- MgCd5Te6 in P-4m2, As substituting for Te (site 1 of 3), 1 in 12: MACE-MPA-0 (machine-learned potential) substitution energy 0.96 eV
- monoclinic CsCuBi₂S₄ in P2₁/m, Se_S (next to 4 Bi), sublattice concentration 1/16: PBEsol substitution energy 0.06 eV
- β-Y₂Si₂O₇, Au_Si, sublattice concentration 1/6: PBEsol substitution energy 11.49 eV
- orthorhombic Ag₃PS₄ in Pmn2₁, Rh_P, sublattice concentration 1/4: r²SCAN substitution energy 1.59 eV
- Sr2MnTe2F2 in P-4m2, Cr substituting for Mn, 1 in 4: r²SCAN substitution energy 1.24 eV
- La2Cu4ZnSi3 in C222, Al substituting for Si (4-fold site), 1 in 9: MACE-MPA-0 (machine-learned potential) substitution energy 0.24 eV
- trigonal AuInBi in P3m1, Ga_In (site 1 of 3), sublattice concentration 1/12: optB88-vdW (remark: doubtful: it includes the strain energy of another functional's geometry) substitution energy 0.18 eV
- monoclinic Cu₂CdSiS₂Se₂ in C2, Tl_Cd, sublattice concentration 1/4: HSE06 (remark: doubtful: it includes the strain energy of another functional's geometry) substitution energy 1.54 eV
- 1T-PtSe₂ in P3̄m1, Ti_Pt, sublattice concentration 1/9: r2SCAN+D3(BJ) substitution energy -1.87 eV
- pilsenite (Bi₄Te₃) in R3̄m, Lu_Bi (3-fold site), sublattice concentration 1/16: SCAN+rVV10 (remark: doubtful: it includes the strain energy of another functional's geometry) substitution energy -0.87 eV
- orthorhombic RbCu₂Br₃ in Cmcm, Se_Br (4-fold site), sublattice concentration 1/12: HSE06 substitution energy 1.07 eV
- NiB in Cmcm, F substituting for B, 1 in 12: HSE06 substitution energy 1.26 eV
- tetragonal ordered Mg₀.₅Cd₀.₂₅Zn₀.₂₅Se in I4̄2m, S_Se, sublattice concentration 1/16: HSE06 (remark: doubtful: it includes the strain energy of another functional's geometry) substitution energy -0.18 eV
- boron carbide (B₁₃C₂), Ga_B (next to 5 B and 1 C), sublattice concentration 1/52: r²SCAN substitution energy 2.43 eV
- cubic Fe₂Al₃Si in Fd3̄m, Ni_Si, sublattice concentration 1/4: LDA (remark: doubtful: it includes the strain energy of another functional's geometry) substitution energy 1.18 eV
- rock-salt ZrN, Ce_Zr, sublattice concentration 1/16: r²SCAN substitution energy 0.83 eV
- zinc-blende GaP, Re_Ga, sublattice concentration 1/16: SevenNet-0 (machine-learned potential) substitution energy 1.82 eV
- Mg2SiO4 in P-3m1, Nb substituting for Si, 1 in 6: LAK (remark: doubtful: it includes the strain energy of another functional's geometry) substitution energy 3.46 eV
- Cr3Si-type Mo₃Pt, W_Mo, sublattice concentration 1/24: PET-OMat-S (machine-learned potential) substitution energy 0.18 eV
- MgCu2SiS4 in Pmn21, Sb substituting for Si, 1 in 4: PET-OMat-S+D3(BJ) (machine-learned potential) substitution energy 2.57 eV
- Ga4SnSb2Te in I-42m, Cl substituting for Te, 1 in 4: r²SCAN (remark: doubtful) substitution energy 0.61 eV
- Ca2MgCu4Si3 in C222, La substituting for Ca, 1 in 6: r²SCAN substitution energy -0.76 eV
- orthorhombic Zr₂Ta₂MoC₅ in Imm2, B_C (site 2 of 5), sublattice concentration 1/15: r²SCAN substitution energy 0.10 eV
- trigonal ZrPt₃Se₅Te₃ in P3m1, I_Se (site 5 of 5), sublattice concentration 1/15: HSE06 (remark: doubtful: it includes the strain energy of another functional's geometry) substitution energy 0.63 eV